First-principles data

Task: estimate the HSE result for In₅RhSc (P4/mmm).
Answer: volume 21.8 Å3/atom

Task: estimate the r²SCAN result for ZnPt₂Hf (P4/mmm).
Answer: volumetric mass density 16.35 g/cm^3, avg. NN distance rNN 2.812 Å, unit cell dimension a 4.077 Å, length of lattice vector c 3.875 Å and mean distance d_avg of the 12 nearest atoms from the Pt site 2.836 Å

Task: estimate the HSE result for AlW₂Ti₃ (P4/mmm).
Answer: density of states within about 0.2 eV of the Fermi energy 0.643 states/eV per atom

Q: What does GGA-PBEsol give for Ta₂HfN (P4/nmm)?
A: The heat of formation is -0.90 eV/atom.

Task: estimate the MACE-MPA-0 (machine-learned potential) result for Ga₃InPt₄Ge₄ (P4̄3m).
Answer: bulk modulus B0 98 GPa

Q: What does r²SCAN give for NbHfP₂ (R3m)?
A: The volumetric mass density is 8.124 g/cm^3, the avg. NN distance rNN is 2.540 Å, the unit cell dimension a is 3.560 Å and the mean distance d_avg of the 6 nearest atoms from the Hf site is 2.598 Å.

Q: What does GGA-PBEsol give for VCoSi (F-43m) (+2.4% biaxial strain in the (001) plane)?
A: The calculated Eg is 0.40 eV.

Task: estimate the r²SCAN+D3(BJ)-ATM result for Ga₆InP₇ (R3m).
Answer: calculated Eg (direct) 1.562 eV